DFT results

According to PBEsol+D3, Sn$_3$SiGe (space group R3m) (remark: doubtful: it includes the strain energy of another functional's geometry) has an enthalpy of formation of 0.09 eV atom⁻¹.

According to rMS-RPBEl, Ti$_3$Cu (space group P4/mmm) has an enthalpy of formation of -0.08 eV atom⁻¹.

According to r2SCAN+rVV10, CaHfN$_2$ (space group I4$_1$/amd) has an enthalpy of formation of -1.78 eV atom⁻¹.

According to optB86b-vdW, IrSn$_2$ (space group I4/mcm) has an enthalpy of formation of -0.24 eV atom⁻¹.

At the r2SCAN level, KScPo2 (space group P63/mmc) shows an enthalpy of formation of -1.22 eV atom⁻¹.

At the r2SCAN level, Hf$_3$S$_2$ (space group I4/mmm) (remark: doubtful: it includes the strain energy of another functional's geometry) shows an enthalpy of formation of -1.28 eV atom⁻¹.

According to LDA, Li$_2$PbGeS$_4$ (space group I$\bar{4}$2m) has an enthalpy of formation of -0.92 eV atom⁻¹.

At the r2SCAN level, LaSc$_2$Ga$_2$N$_5$ (space group R$\bar{3}$m) shows an enthalpy of formation of -1.08 eV atom⁻¹.

At the r2SCAN level, Hf$_2$Ti$_2$CN$_3$ (space group Pmmm) shows an enthalpy of formation of -1.79 eV atom⁻¹.

According to r2SCAN+D3(BJ), Ti$_6$Al$_2$O (space group Fm$\bar{3}$m) has an enthalpy of formation of -0.93 eV atom⁻¹.

At the PET-OMat-S+D3(BJ) (machine-learned potential) level, CdZn$_7$S$_5$Se$_3$ (space group P3m1) shows an enthalpy of formation of -0.75 eV atom⁻¹.

At the r2SCAN+SOC level, HfZrPtTe$_6$ (space group Cm) (remark: doubtful: it includes the strain energy of another functional's geometry) shows an enthalpy of formation of -0.76 eV atom⁻¹.

According to r2SCAN, KNa$_2$TlBr$_3$Cl (space group Pm) has an enthalpy of formation of -1.76 eV atom⁻¹.

According to PBEsol, CaMgSe$_2$ (space group R$\bar{3}$m) has an enthalpy of formation of -1.64 eV atom⁻¹.

At the HSE06 level, Hf$_2$MnFeRu$_4$ (space group I4/mmm) shows an enthalpy of formation of -0.52 eV atom⁻¹.

According to SevenNet-0 (machine-learned potential), TaVNi$_6$ (space group Cmmm) has an enthalpy of formation of -0.32 eV atom⁻¹.

According to LDA, In2AsPSe8 (space group P1) (remark: doubtful: it includes the strain energy of another functional's geometry) has an enthalpy of formation of -0.12 eV atom⁻¹.

At the r2SCAN+rVV10 level, Tl$_2$MnSnSe$_4$ (space group I$\bar{4}$2m) (remark: doubtful: it includes the strain energy of another functional's geometry) shows an enthalpy of formation of -0.60 eV atom⁻¹.

At the TM level, Hf$_2$RuPd (space group Fm$\bar{3}$m) shows an enthalpy of formation of -0.65 eV atom⁻¹.

At the r2SCAN+D3(BJ) level, GaSbO$_4$ (space group P2$_1$/c) shows an enthalpy of formation of -1.84 eV atom⁻¹.

At the optPBE-vdW level, SrCa$_2$TeO$_6$ (space group R$\bar{3}$) shows an enthalpy of formation of -2.54 eV atom⁻¹.

At the HSE06 level, Hf$_2$ZrRuN$_4$ (space group P4mm) shows an enthalpy of formation of -1.29 eV atom⁻¹.

At the r2SCAN level, SrAgBi (space group P$\bar{6}$m2) shows an enthalpy of formation of -0.66 eV atom⁻¹.

At the WC level, In$_4$AlAs$_5$ (space group I$\bar{4}$m2) (remark: doubtful: it includes the strain energy of another functional's geometry) shows an enthalpy of formation of -0.26 eV atom⁻¹.

At the PBEsol level, NbPdZn$_2$ (space group P4/mmm) (remark: doubtful: it relaxed to a cell whose proportions differ from the given one's by over 8%) shows an enthalpy of formation of -0.29 eV atom⁻¹.

At the r2SCAN level, KTlGeCl$_6$ (space group F$\bar{4}$3m) shows an enthalpy of formation of -1.36 eV atom⁻¹.

According to PBEsol, PbGe$_3$Si$_2$N$_8$ (space group R3m) has an enthalpy of formation of -0.16 eV atom⁻¹.

At the rVV10 level, La$_4$AsPI$_4$ (space group C2/m) shows an enthalpy of formation of -1.79 eV atom⁻¹.

At the HSE06+D3(BJ) level, Sn$_4$S$_5$Se$_3$ (space group Pm) shows an enthalpy of formation of -0.55 eV atom⁻¹.

According to optPBE-vdW, HfZrPtSe$_6$ (space group P3m1) has an enthalpy of formation of -1.04 eV atom⁻¹.

At the HSE06 level, CaSc$_2$AlO (space group P4/mmm) shows an enthalpy of formation of -1.36 eV atom⁻¹.

According to LDA, BeZnGe$_2$Sb$_4$ (space group I$\bar{4}$) (remark: doubtful: it includes the strain energy of another functional's geometry) has an enthalpy of formation of 0.05 eV atom⁻¹.